Calculated properties

A Zn atom (bonded to 4 O; 2.84 Å from the defect) at an O vacancy holding two H (charge 0; as two H on metals; the missing O was bonded to 1 In, 1 Ga and 1 Zn; nearest metals Zn at 2.1 Å, In at 2.1 Å, Zn at 2.7 Å, Ga at 3.0 Å and Ga at 3.1 Å) in amorphous InGaZnO4 (cooled at 3 K/ps) was studied in DFT (r2SCAN) (remark: such values missed their lab check; a learned potential made the glass), where its zinc-67 quadrupolar coupling C_Q equals 21.7 MHz and its electric field gradient asymmetry parameter equals 0.61.